Simulation summary

We ran r2SCAN+D3(BJ) on trigonal Se (P3121) (at 6 GPa) and found that its lowest optical phonon at the zone centre (negative if imaginary) is 147.3 cm⁻¹.
When ditungsten nitride (P63/mmc) (-0.8% (0001) biaxial strain) is calculated with PBEsol, the lowest optical phonon at the zone centre (negative if imaginary) is 47.87 cm⁻¹.
When Al2Se5 (I4/m) (+1% biaxial strain in the (001) plane, other dimensions held) is calculated with r2SCAN+D3(BJ)-ATM, the lowest optical phonon at the zone centre (negative if imaginary) is 96.25 cm⁻¹, the mean electronic relative permittivity is 8.299, the long-wavelength refractive index (mean over directions) is 2.881 and the birefringence (extraordinary less ordinary index) is -0.731.
When LiScSn2O6 (R3) (+1.2% uniaxial deformation along [0001]) is calculated with HSE06, the lowest optical phonon at the zone centre (negative if imaginary) is 159.1 cm⁻¹.
When TaGe2 (P6222) (at 10 GPa) is calculated with PBEsol, the lowest optical phonon at the zone centre (negative if imaginary) is 76.05 cm⁻¹.
When In3Al5P6As2 (R3m) is calculated with PBEsol, the lowest optical phonon at the zone centre (negative if imaginary) is 30.42 cm⁻¹ and the lattice thermal conductivity across the c axis at 300 K is 23.82 W/(m K).
We ran r2SCAN on CsGaS2 (R-3m) (constrained to the CsScS2 lattice) and found that its lowest optical phonon at the zone centre (negative if imaginary) is 46.10 cm⁻¹, its mean electronic relative permittivity is 5.851 and its long-wavelength refractive index (mean over directions) is 2.419.
When GdCuO2 (P63/mmc) (pressurized to 4.5 GPa) is calculated with PBEsol, the lowest optical phonon at the zone centre (negative if imaginary) is 20.85 cm⁻¹.
When InSnSb (P63mc) (+1.2% uniaxial deformation along [0001]) is calculated with r2SCAN, the lowest optical phonon at the zone centre (negative if imaginary) is 45.07 cm⁻¹.
When Ti2GaN (R-3m) is calculated with PET-OMat-S (machine-learned potential), the lowest optical phonon at the zone centre (negative if imaginary) is 130.6 cm⁻¹.
We ran r2SCAN on zinc silicate (I-42m) and found that its lowest optical phonon at the zone centre (negative if imaginary) is 144.1 cm⁻¹, its mean lattice thermal conductivity at 300 K is 19.24 W/(m K), its lattice thermal conductivity across the c axis at 300 K is 16.63 W/(m K), its lattice thermal conductivity along the c axis at 300 K is 24.46 W/(m K) and its mean lattice thermal conductivity at 300 K with a single isotope of each element is 20.07 W/(m K).
We ran r2SCAN on CaPbHf2O6 (Imm2) (+2% (100) biaxial strain) and found that its lowest optical phonon at the zone centre (negative if imaginary) is -39.04 cm⁻¹, its mean electronic relative permittivity is 4.921 and its long-wavelength refractive index (mean over directions) is 2.218.
When Sr2OIBr (Ima2) (-1.5% (100) biaxial strain) is calculated with r2SCAN, the lowest optical phonon at the zone centre (negative if imaginary) is 48.42 cm⁻¹, the mean electronic relative permittivity is 3.427 and the long-wavelength refractive index (mean over directions) is 1.851.
When B4 magnesium selenide (+2.4% (10-10) biaxial strain) is calculated with PBEsol, the lowest optical phonon at the zone centre (negative if imaginary) is 53.47 cm⁻¹, the mean lattice thermal conductivity at 300 K is 17.75 W/(m K), the lattice thermal conductivity across the c axis at 300 K is 17.03 W/(m K), the lattice thermal conductivity along the c axis at 300 K is 19.21 W/(m K) and the mean lattice thermal conductivity at 300 K with a single isotope of each element is 19.07 W/(m K).
When Sn2Cd3Se2Te3 (R3m) is calculated with PET-OMat-S (machine-learned potential), the lowest optical phonon at the zone centre (negative if imaginary) is -30.08 cm⁻¹.
We ran PET-OMat-S (machine-learned potential) on TiPt2O6 (P-31m) and found that its lowest optical phonon at the zone centre (negative if imaginary) is 145.7 cm⁻¹, its mean lattice thermal conductivity at 300 K is 22.38 W/(m K), its lattice thermal conductivity across the c axis at 300 K is 25.92 W/(m K), its lattice thermal conductivity along the c axis at 300 K is 15.30 W/(m K) and its mean lattice thermal conductivity at 300 K with a single isotope of each element is 22.63 W/(m K).
When Ti2TaGe3 (P2/m) is calculated with MACE-MPA-0 (machine-learned potential), the lowest optical phonon at the zone centre (negative if imaginary) is -33.75 cm⁻¹.
When Ba2CaLaSb2 (P-4m2) is calculated with HSE06, the lowest optical phonon at the zone centre (negative if imaginary) is -97.96 cm⁻¹.
When YAlCO (P63mc) is calculated with MACE-MPA-0+D3(BJ) (machine-learned potential), the lowest optical phonon at the zone centre (negative if imaginary) is 97.02 cm⁻¹.
We ran SevenNet-l3i5 (machine-learned potential) on SrOs2O6 (P-31m) (+1% (0001) biaxial strain) and found that its lowest optical phonon at the zone centre (negative if imaginary) is 99.55 cm⁻¹.
When Nb3S5Se (P3m1) is calculated with r2SCAN+D3(BJ), the lowest optical phonon at the zone centre (negative if imaginary) is 22.44 cm⁻¹.
We ran GFN1-xTB (tight binding) on SnGe (P3m1) and found that its lowest optical phonon at the zone centre (negative if imaginary) is 22.07 cm⁻¹.
When AsSeCl (P3m1) (-1.5% (0001) biaxial strain) is calculated with vdW-DF-C09, the lowest optical phonon at the zone centre (negative if imaginary) is 132.6 cm⁻¹.
When CsK2Cl3 (P-3m1) is calculated with r2SCAN, the lowest optical phonon at the zone centre (negative if imaginary) is 54.65 cm⁻¹, the mean electronic relative permittivity is 2.299, the long-wavelength refractive index (mean over directions) is 1.516 and the birefringence (extraordinary less ordinary index) is 0.005.